Calculated properties

When a (100)-oriented Ba1 Fe2 Se4 surface [I4/m] (film thickness 3.8 Å) is calculated with r2SCAN meta-GGA (remark: doubtful), the E_surf is -0.03 J/m².